First-principles data

| formula | system | method | isotropic ¹⁴N hyperfine coupling a [MHz] | axial ¹⁴N hyperfine coupling b (A∥ = a + 2b) [MHz] | quadrupole coupling eQVzz/h of ¹⁴N [MHz] | net spin on the atom (in its Voronoi cell) [electrons] |
|---|---|---|---|---|---|---|
| gallium nitride | complex of an Al atom occupying a Ga lattice site and a Fe atom occupying a Ga lattice site (Al(Ga)–Fe(Ga)), charge 0, spin 5/2, about C1 symmetry, nucleus: N with 3 Ga at 1.95 Å and 1 Fe at 1.97 Å, 1.97 Å from the atom with the most spin | DD-PBE0 on HSE06 geometries | 5.01 | 0.98 | -0.73 | 0.174 |
| h-boron nitride | complex of a Be atom occupying a B lattice site and a Si atom occupying a B lattice site (Be(B)–Si(B)), at the measured lattice, charge +1, spin 1/2, about C1 symmetry, nucleus: N with 3 B at 1.42 to 1.45 Å, 2.45 Å from the atom with the most spin | PBEsol on HSE06 geometries | 0.58 | 1.78 | -0.63 | 0.035 |